Br substituting for one Si atom 2.1 Å beneath the Ru/Si-terminated (110) surface of CsCl-type RuSi was studied in rev-vdW-DF2, where its vertical position of Br above the clean surface's outermost atoms equals -1.94 Å, its off-site displacement of Br equals 0.16 Å, its shortest d(Br–Ru) equals 2.39 Å, its partial charge on Br from Bader analysis equals -0.12 e and its largest atomic displacement in the host lattice equals 0.19 Å.

An N atom (in a molecule with no bond to the surface; bonded to 3 C; accepting an H bond from O) of intact adsorbed NEt3 on a-SiO2 with OH coverage of 4.1 nm⁻² (coverage 0.69 per nm²) was studied in r²SCAN+rVV10 (remark: one small patch, and a learned potential made the glass; the surface is metastable, as it has a lower form; at best metastable, as a reacted form is lower), where its min. N-C bond distance equals 1.47 Å, its N-C bond length (max) equals 1.48 Å, its d(H···A) of the H-bond accepted from O equals 1.54 Å and its height above the topmost non-hydrogen atom of the adsorbate-free surface equals 1.6 Å.

A Ga atom (bonded to 5 O; to 4 O without the defect; 3.47 Å from the defect) at an O vacancy holding one H (charge -1; as H on metal; the missing O was bonded to 1 Ga and 2 Zn; nearest metals Zn at 1.3 Å, Zn at 1.6 Å, Ga at 1.7 Å, In at 3.1 Å and Zn at 3.5 Å) in amorphous InGaZnO4 with a low mass density of 5.24 g cm⁻³ was studied in r²SCAN (remark: such values missed their lab check; a learned potential made the glass; metals trap two of the electrons, and in HSE06 such forms are almost never as stable as charge +1), where its ⁷¹Ga quadrupolar coupling constant C_Q equals -19.8 MHz and its η (EFG) equals 0.61.

Within r²SCAN, a C-on-Ga substitution (C_Ga) in zincblende GaP is found to have a nearest-neighbor C-P distance (charge state -2) of 1.81 Å and a C displacement from the ideal lattice site, charge state -2 of 0.88 Å.

LaMg4Cu in P-62m (r2SCAN structure) was studied in r²SCAN + Boltzmann transport with a constant mean free path (remark: this method missed its lab check; so anisotropic that a polycrystal's value can lie far from the mean), where its ordinary low-field Hall coefficient R_H for B ∥ a at 295 K (negative for electrons) equals 1.50 ×10⁻¹⁰ m³/C, its low-field ordinary R_H (295 K, H ∥ c) equals 8.24 ×10⁻¹⁰ m³/C and its orientation-averaged normal Hall coefficient at 295 K (low field, negative for n-type conduction) equals 3.75 ×10⁻¹⁰ m³/C.

V_O–2H complex near the interface of a-Al2O3 on a-InGaZnO4 (1.2 Å into the amorphous Al2O3 from interface 1) was studied in TASK (remark: one site in one model; the passivant doesn't stay bonded at the defect; includes a wider rearrangement of the stack; an unsure charge correction; its depth differs with its charge; the same calculation in HSE06 missed its lab check), where its E(+4/+2) − E_V, with E_V of amorphous InGaZnO4 equals 1.73 eV.

Fe(CO) → Fe + CO (gas phase) was studied in PBE0-D3(BJ)//ωB97X-D3(BJ) (remark: not checked against measurements; a ground state's spin is unsure; the neutral has a lower form), where its bond cleavage energy at 0 K equals 0.56 eV.

Within r²SCAN-D4//ωB97X-D3(BJ), the gas-phase dissociative ionization e⁻ + GaHEt2 → GaEt2 + H⁺ + 2 e⁻ (remark: not checked against measurements) is found to have a 0 K thermochemical threshold energy of 16.89 eV.

Within r²SCAN, tellurium-doped silicon (Fd-3m) with a substitutional dopant concentration of 9.2×10²⁰ cm⁻³ (1.85 at.%) (periodic array of neutral dopants, at the undoped r2SCAN lattice, no spin-orbit coupling) (remark: not checked against measurements) is found to have a Fermi level position above the CBM (pristine host, same electron density, compensating jellium) of 0.383 eV.

Within PBE0-D3(BJ)//ωB97X-D3(BJ), the gas-phase dissociative ionization e⁻ + AlBr2I → AlBr2⁺ + I + 2 e⁻ (remark: not checked against measurements) is found to have a 0 K thermochemical threshold energy of 10.99 eV.

The c-type screw dislocation threading along [0001] in ZnO in P63mc (Burgers vector [0001], line along [0001], lowest core structure found, dipole array with cores 19 Å apart) was studied in dielectric-dependent r²SCAN hybrid on r²SCAN geometries (remark: the same calculation in HSE06 missed its lab check; the double 6 ring is named only for its starting structure), where its energy of the highest occupied state above the bulk valence band maximum, for a bulk band gap of 3.36 eV equals 0.12 eV and its lowest unoccupied level relative to the bulk VBM (bulk band gap 3.36 eV) equals 3.24 eV.

surface decomposition of SiF4* to SiF3* + F* on the Si termination of Mo3Si(110) was studied in rev-vdW-DF2, where its stretched Si-F bond length in the TS geometry (bond breaking) equals 2.03 Å, its imaginary frequency of the transition state (magnitude, rigid slab) equals 135 cm^-1, its net Bader charge of the adsorbate at the transition state equals -0.84 e and its ZPE difference between transition state and initial state equals -0.05 eV.

The reaction Si-CH3 + H2S → Si-SH + CH4 of one molecule with one Si-CH3 bond in hydrogenated a-SiCN containing 39 atom % H (Si36N22C28H54 supercell) (at one 1.87 Å bond picked for a low transition state, with the attacked Si bonded to 1 N and 3 C, and the leaving C to 3 H and 1 Si at angles of 111°, 111° and 112° to the bond) was studied in r²SCAN+rVV10 (remark: barely checked against measurements; the glass is a bond-switching model; probably about 0.2 eV too low, to judge by coupled cluster on molecules; the highest of 2 saddles; a higher saddle may lie on the way), where its reaction barrier measured from the free molecule and the empty glass equals 1.30 eV and its E_TS − E(lowest state of the molecule beside the bond) equals 1.60 eV.

A Si atom (in ClSi; bonded to Cl, and to 3 Cu of the surface) of reacted SiCl2 (split into ClSi (on Cu) and Cl (on Cu)) on bare Cu(111) surface (coverage 1.14 per nm²) was studied in r²SCAN ΔSCF on r²SCAN+rVV10 geometries (remark: not checked against measurements; other products may be lower), where its work-function-corrected Si 2p3/2 binding energy shift vs. Si with 2 bonded Cl neighbours in SiCl2 vapour (Φ of the adsorbate-free surface added) equals -4.75 eV, its initial-state contribution to ΔCEBE(Si 2p3/2) w.r.t. Si bonded to 2 Cl in an isolated SiCl2 molecule, with the work function φ of the adsorbate-free slab added equals -0.44 eV and its Si 2p3/2 binding-energy shift due to final-state effects, relative to silicon bonded to 2 chlorine atoms in gaseous SiCl2, after adding the work function of the surface without adsorbates equals -4.31 eV.

interstitial H in amorphous In-Ga oxide (In:Ga = 1:1) (charge -1, as a hydroxyl whose O is bonded to In at 2.24 Å, In at 2.28 Å, In at 2.29 Å, with the next O 2.07 Å from H) was studied in r²SCAN (remark: a learned potential made the glass; this method's wavenumbers just missed their lab check), where its harmonic O-H stretching frequency equals 3548 cm^-1, its r(O–H) equals 0.976 Å and its Q_B(H) equals 0.59 e.

The band of the bend of OH bonded to Ga (mixed with the bend of OH bonded to two Ga; the 3rd highest in wavenumber of 4 such; one mode per cell) on hydroxylated β-Ga2O3(010), with 5.8 terminal OH and 5.8 bridging OH per nm² (1.4 nm² cell) was studied in PBEsol (remark: such values missed their lab check in r2SCAN+rVV10), where its harmonic vibrational wavenumber ν̃ equals 912 cm^-1.